According to r2SCAN+rVV10, a free-standing (110) slab of monoclinic (P21/c) Hf0.5Zr0.5O2 with 8 cation layers (Hf and Zr in alternate planes, at +1.5% biaxial strain, bare) (remark: not checked against measurements) has an effective co-ordination number of cation layer 1, counting inwards from the face whose vacuum level is higher of 5.3, an effective co-ordination number of cation layer 2, counting inwards from the face whose vacuum level is higher of 6.4, an effective co-ordination number of cation layer 3, counting inwards from the face whose vacuum level is higher of 6.6, an effective co-ordination number of cation layer 4, counting inwards from the face whose vacuum level is higher of 6.7, an effective co-ordination number of cation layer 5, counting inwards from the face whose vacuum level is higher of 6.7 and an effective co-ordination number of cation layer 6, counting inwards from the face whose vacuum level is higher of 6.6.
According to r2SCAN+rVV10, a freestanding (100)-oriented tetragonal ZrO2 (P42/nmc) thin film with a thickness of 12 cation layers (indexed on a 3.6 × 3.6 × 5.2 Å cell, bare) (remark: not checked against measurements) has a cation layer 1 effective coordination number (layers numbered from the surface, mean of top and bottom) of 5.6, a cation layer 2 effective coordination number (layers numbered from the surface, mean of top and bottom) of 6.6, a cation layer 3 effective coordination number (layers numbered from the surface, mean of top and bottom) of 6.1, a cation layer 4 effective coordination number (layers numbered from the surface, mean of top and bottom) of 6.6, a cation layer 5 effective coordination number (layers numbered from the surface, mean of top and bottom) of 6.3 and a cation layer 6 effective coordination number (layers numbered from the surface, mean of top and bottom) of 6.6.
At the r2SCAN+rVV10 level, a free-standing (011) film of 8 cation layers cut from polar orthorhombic (Pca21) HfO2 (polar axis c, at -3% biaxial strain, with 1 × (OH⁻ added on the positive face and H⁺ added on the negative face) per 35 Å² cell) (remark: not checked against measurements; it may have no barrier to the lower form; only metastable) shows an effective CN in cation plane 1, counted from the surface toward which the polarization points of 5.5, an effective CN in cation plane 2, counted from the surface toward which the polarization points of 6.5, an effective CN in cation plane 3, counted from the surface toward which the polarization points of 6.8, an effective CN in cation plane 4, counted from the surface toward which the polarization points of 6.7, an effective CN in cation plane 5, counted from the surface toward which the polarization points of 6.8 and an effective CN in cation plane 6, counted from the surface toward which the polarization points of 6.8.